Calculated properties

[r2SCAN+rVV10//rev-vdW-DF2] adsorbed C2H2 on θ-CuAl2(101) with mixed Al/Cu termination (remark: the same calculation in rev-vdW-DF2 missed its lab check on binding energies): harmonic-oscillator adsorption free energy at 10 Pa, 200 °C = -0.98 eV, harmonic-oscillator adsorption free energy at 10 Pa, 300 °C = -0.72 eV, harmonic-oscillator adsorption free energy at 10 Pa, 400 °C = -0.47 eV
[rev-vdW-DF2] CH3F at Al-terminated ZrAl3(110) (D0₂₃ phase) (remark: this method missed its lab check on binding energies): harmonic-oscillator adsorption free energy at 10 Pa, 200 °C = 0.74 eV, harmonic-oscillator adsorption free energy at 10 Pa, 300 °C = 0.94 eV, harmonic-oscillator adsorption free energy at 10 Pa, 400 °C = 1.14 eV
[optB88-vdW//rev-vdW-DF2] Al(dmap)Cl2 adsorbed on Al-terminated NiAl(100), dmap: 1-dimethylamino-2-propoxide (remark: the same calculation in rev-vdW-DF2 missed its lab check on binding energies): harmonic-oscillator adsorption free energy at 10 Pa, 200 °C = -1.24 eV, harmonic-oscillator adsorption free energy at 10 Pa, 300 °C = -0.94 eV, harmonic-oscillator adsorption free energy at 10 Pa, 400 °C = -0.65 eV
[rev-vdW-DF2] F adatom on Al-terminated Ni2Al3(10-11) (remark: this method missed its lab check on binding energies): harmonic-oscillator adsorption free energy at 10 Pa, 200 °C = -4.98 eV, harmonic-oscillator adsorption free energy at 10 Pa, 300 °C = -4.77 eV, harmonic-oscillator adsorption free energy at 10 Pa, 400 °C = -4.56 eV